## appearance of Br⁺ from gaseous NFBr2 under electron impact (co-products: NFBr + 2 e⁻)
PBE0-D3(BJ)//ωB97X-D3(BJ) results
remark: not checked against measurements
thermochemical threshold energy at 0 K: 12.81 eV